TlPN2 in #227, with the lattice vectors of CsPN2 by rVV10 → lowest optical phonon at the zone centre (negative if imaginary) -193.8 cm⁻¹
SnMoGe2 in Pmc21 by PET-OMat-S (machine-learned potential) → lowest optical phonon at the zone centre (negative if imaginary) -29.58 cm⁻¹
V2WIn in P4/mmm by HISS (remark: doubtful: a missing or small moment may come from starting with too little spin, or none) → lowest optical phonon at the zone centre (negative if imaginary) 116.6 cm⁻¹
nickel silicide (NiSi2) in #225, under biaxial strain of +1% in the (001) plane by GFN1-xTB (tight binding) → lowest optical phonon at the zone centre (negative if imaginary) 169.1 cm⁻¹